First-principles data

According to r2SCAN, Cu₉O₄ (space group R3̄m, no. 166) has a crystal density of 6.50 g/cm^3, a decomposition energy (negative if stable) of 155 meV atom⁻¹, an E_coh per atom of 3.89 eV/atom and a density of states at the Fermi energy of 0.34 per eV per atom.

At the r²SCAN+rVV10 level, Li₄Ag₅CuCd₄In₁₀S₂₄ (space group P4̄, no. 81) shows a crystal density of 4.41 g/cm^3 and an E_coh per atom of 3.52 eV/atom.

According to r2SCAN, TlMgF₃ (thallium magnesium trifluoride) (space group P6₃/mmc, no. 194) has a crystal density of 6.75 g/cm^3, a decomposition energy (negative if stable) of 1 meV atom⁻¹ and an E_coh per atom of 4.35 eV/atom.

According to r²SCAN+rVV10, NaNbS₆ (space group Cc, no. 9) has a crystal density of 3.07 g/cm^3, a decomposition energy (negative if stable) of -23 meV atom⁻¹ and an E_coh per atom of 4.08 eV/atom.

According to r²SCAN+rVV10, Ba2ZnTeO6 (space group R-3m) has a crystal density of 6.72 g/cm^3, a decomposition energy (negative if stable) of 6 meV atom⁻¹ and an E_coh per atom of 4.85 eV/atom.

At the r2SCAN level, Ba₄CaGa₂Bi (space group I4/mcm, no. 140) shows a crystal density of 4.88 g/cm^3, a decomposition energy (negative if stable) of 19 meV atom⁻¹, an E_coh per atom of 2.90 eV/atom and a density of states at the Fermi energy of 0.38 per eV per atom.

At the r2SCAN level, K3Yb(OH)6 (space group C2/c) shows a crystal density of 3.30 g/cm^3, a decomposition energy (negative if stable) of 13 meV atom⁻¹ and an E_coh per atom of 3.89 eV/atom.

According to r²SCAN+rVV10, BaLaHOF2 (space group R-3m) has a crystal density of 5.27 g/cm^3, a decomposition energy (negative if stable) of 32 meV atom⁻¹ and an E_coh per atom of 5.54 eV/atom.

At the r²SCAN+rVV10 level, RbTcO₃ (space group Pm3̄m, no. 221) shows a crystal density of 6.35 g/cm^3, a decomposition energy (negative if stable) of 61 meV atom⁻¹, an E_coh per atom of 4.97 eV/atom and a density of states at the Fermi energy of 0.31 per eV per atom.

According to r²SCAN+rVV10, AgPt₂IrSe₆ (space group P3̄1m, no. 162) has a crystal density of 8.77 g/cm^3, a decomposition energy (negative if stable) of 60 meV atom⁻¹ and an E_coh per atom of 4.25 eV/atom.

According to r²SCAN+rVV10, CsPt2Ga (space group I-42d) has a crystal density of 9.30 g/cm^3, a decomposition energy (negative if stable) of 498 meV atom⁻¹, an E_coh per atom of 3.92 eV/atom and a density of states at the Fermi energy of 0.00 per eV per atom.

According to r²SCAN+rVV10, BaSr2PdBO2N (space group P4/nmm) has a crystal density of 5.84 g/cm^3, a decomposition energy (negative if stable) of 66 meV atom⁻¹, an E_coh per atom of 5.38 eV/atom and a density of states at the Fermi energy of 0.04 per eV per atom.